Simulation summary

r²SCAN+rVV10 gives a C atom (in C7H9O3Ru; bonded to H, 2 C and Ru; one of 2 alike) of the adsorbed product of the step O-Ru(EtCp)* + O3 → O-Ru(EtCpO3)* (earlier: Ru(EtCp)(dmpd) binds at O-H and loses dmpd as Hdmpd; dmpd = 2,4-dimethylpentadienyl) on α-cristobalite SiO2(101) with 4.9 single silanols per nm² (coverage 0.61 per nm²) (remark: the product may have lower forms) a r(C-H) of 1.08 Å, a shortest C–C bond of 1.42 Å, a longest C–C bond length of 1.51 Å, a r(C-Ru) of 2.14 Å and a Δz above the uppermost heavy atom of the adsorbate-free surface of 2.1 Å. r²SCAN+rVV10 predicts that a C atom (bonded to 2 H, C and Zn) of intact adsorbed ZnEt2 on hydroxylated wurtzite ZnO(0001), with 5.6 bridging OH per nm² (coverage 0.92 per nm²) (remark: the slab has an unscreened polarization field; at best metastable, as a reacted form is lower; a bond of the surface opens) has a r(C-H) of 1.10 Å, an interatomic distance between bonded C atoms of 1.54 Å, a r(C-Zn) of 2.02 Å and a Δz above the uppermost heavy atom of the adsorbate-free surface of 1.0 Å. r²SCAN+rVV10 gives a C atom (in a molecule with no bond to the surface; bonded to 3 H and C; one of 4 alike) of intact adsorbed Si(OEt)4 on β-Si3N4(0001) with 6.0 NH2 and 6.0 NH per nm² (coverage 0.67 per nm²) a r(C-H) of 1.09 Å, an interatomic distance between bonded C atoms of 1.51 Å and a Δz above the uppermost heavy atom of the adsorbate-free surface of 3.9 Å. r²SCAN+rVV10 predicts that a C atom (in C2H6InO3; bonded to 3 H and In) of the adsorbed product of the step O-InMe2* + O3 → O-InMe(CH2-OOOH)* (earlier: InMe3 binds at O-H and loses Me as CH4) on bixbyite (Ia-3) In2O3 with a hydroxylated (111) face carrying bridging OH at an areal density of 3.4 nm⁻² (coverage 0.56 per nm²) (remark: the product may have lower forms) has a r(C-H) of 1.09 Å, a r(C-In) of 2.16 Å and a Δz above the uppermost heavy atom of the adsorbate-free surface of 2.7 Å. r²SCAN+rVV10 predicts that a C atom (in C2H7O3Ti; bonded to 3 H and O; one of 2 alike) of the adsorbed product of the step O-Ti(OMe)3* + H2O → O-Ti(OH)(OMe)2* + MeOH (earlier: Ti(OMe)4 monomer binds at O-H and loses OMe as MeOH) on hydroxylated anatase TiO2(001) slab with 4.7 terminally bound OH per nm² of surface (coverage 0.78 per nm²) (remark: the real surface's full reconstruction is left out; the product may have lower forms) has a r(C-H) of 1.09 Å, a r(C-O) of 1.41 Å and a Δz above the uppermost heavy atom of the adsorbate-free surface of 2.7 Å. r²SCAN+rVV10 gives a C atom (in C4H9O; bonded to 3 H and C; one of 3 alike) of reacted Hf(OtBu)4 (split into C12H27HfO3 (on O) and C4H9O (on Mo)) on Mo(110), with half a layer of O in threefold hollows (2×1) (coverage 0.55 per nm²) (remark: other products may be lower) a r(C-H) of 1.09 Å, an interatomic distance between bonded C atoms of 1.51 Å and a Δz above the uppermost heavy atom of the adsorbate-free surface of 2.8 Å. r²SCAN+rVV10 predicts that a C atom (in a molecule with no bond to the surface; bonded to 2 H and 2 C; one of 2 alike) of intact adsorbed trimethyl(pyrrolidino)silane on hydroxylated α-Al2O3(0001), with 15.3 bridging OH per nm² (coverage 0.73 per nm²) has a r(C-H) of 1.09 Å, a shortest C–C bond of 1.52 Å, a longest C–C bond length of 1.53 Å and a Δz above the uppermost heavy atom of the adsorbate-free surface of 3.1 Å. r²SCAN+rVV10 predicts that a C atom (in C2H5S; bonded to 3 H and C) of reacted EtSH (split into C2H5S (on Si) and H (on Si)) on bare 2×2 adatom–rest-atom reconstructed (111) face of Si (coverage 0.65 per nm²) (remark: the real surface's full reconstruction is left out; other products may be lower) has a r(C-H) of 1.09 Å, an interatomic distance between bonded C atoms of 1.52 Å and a Δz above the uppermost heavy atom of the adsorbate-free surface of 2.7 Å. r²SCAN+rVV10 gives a C atom (bonded to H and 2 C; C-C 1.38 to 1.43 Å) of intact adsorbed Ru(EtCp)2 on pristine Si0.5Ge0.5(100) with buckled dimers in a p(2×2) arrangement (coverage 0.82 per nm²) (remark: one random arrangement of the alloy; partly dissociated, with a bond stretched by over 18%) a r(C-H) of 1.08 Å and a Δz above the uppermost heavy atom of the adsorbate-free surface of 2.6 Å. r²SCAN+rVV10 predicts that a C atom (bonded to 2 H, C and Al, and to Zr of the surface) of intact adsorbed AlEt3 on hydroxyl-covered monoclinic ZrO2(-111) with a bridging OH density of 4.5 × 10¹⁴ cm⁻² (coverage 0.75 per nm²) (remark: a bond of the surface opens) has a r(C-H) of 1.11 Å, an interatomic distance between bonded C atoms of 1.53 Å, a r(C-Al) of 2.03 Å, an adsorbate–surface C–Zr bond length of 2.88 Å and a Δz above the uppermost heavy atom of the adsorbate-free surface of 1.1 Å.